We ran N12 on HfZrSnS2Se4 (Cm) (remark: doubtful: it includes the strain energy of another functional's geometry) and found that its formation enthalpy is -0.98 eV atom⁻¹.

When Nb2W3Mo4 (P-3m1) is calculated with r²SCAN+SOC (remark: doubtful: it includes the strain energy of another functional's geometry), the formation enthalpy is -0.09 eV atom⁻¹.

When CoNiSi2 (P21) is calculated with LDA (remark: doubtful: it includes the strain energy of another functional's geometry), the formation enthalpy is -0.65 eV atom⁻¹.

When La3W2N6 (I4/mmm) is calculated with PET-OMAD-S (machine-learned potential), the formation enthalpy is -1.02 eV atom⁻¹.

We ran WC on Cu3AuLi16 (I4/m) (remark: doubtful: it includes the strain energy of another functional's geometry) and found that its formation enthalpy is -0.03 eV atom⁻¹.

When Hf3Ti2S10 (C2/m) is calculated with rVV10, the formation enthalpy is -1.58 eV atom⁻¹.

We ran PBEsol on PdPt3O2Cl4 (C2/m) and found that its formation enthalpy is -0.35 eV atom⁻¹.

When Pd2Zn3Al2 (C2/m) is calculated with BLYP (remark: doubtful: it includes the strain energy of another functional's geometry), the formation enthalpy is -0.38 eV atom⁻¹.